## Sc2Te3 (Fddd)
MACE-MPA-0 (machine-learned potential) results
E_form: -1.26 eV per atom

## BaAg2Sn2 (I4/mmm)
r2SCAN results
E_form: -0.43 eV per atom

## Au2ZnSiSe4 (Pmn21)
PBEsol results
E_form: -0.24 eV per atom

## FeCoPt2O6 (Cmmm)
r²SCAN-L results
remark: doubtful: it includes the strain energy of another functional's geometry
E_form: -0.87 eV per atom

## WMoS3Te (Pm), two-dimensional structure, thickness 1 layer
r²SCAN+D3(BJ) results
E_form: -0.71 eV per atom

## Hf2NbCN2 (I4mm)
PBEsol results
E_form: -1.40 eV per atom

## Ga3AlN3P (R3m)
PBEsol results
E_form: -0.49 eV per atom

## Hf3TiS4Se4 (Pm)
rVV10 results
E_form: -1.42 eV per atom

## Cd6Zn6S9TeSe2 (P31m)
rev-vdW-DF2 results
remark: doubtful: it includes the strain energy of another functional's geometry
E_form: -0.73 eV per atom

## RuCoCu2Al6 (P3m1)
MACE-MPA-0 (machine-learned potential) results
E_form: -0.42 eV per atom

## In2GaSb3 (Imm2)
PBEsol results
E_form: -0.08 eV per atom

## Co2NiRu5Ge2Si6 (P1)
MACE-MPA-0 (machine-learned potential) results
E_form: -0.52 eV per atom

## MoReS3Se (Cm), sheet, 1 layer
rVV10 results
E_form: -0.48 eV per atom

## Ca4Pd2CuAgP4 (Imm2)
PBEsol results
E_form: -0.94 eV per atom

## Ge5Sb3 (Pm-3m)
LDA results
E_form: 0.21 eV per atom

## Ti2CdAu (P21/m)
BEEF-vdW results
remark: doubtful: it includes the strain energy of another functional's geometry
E_form: -0.15 eV per atom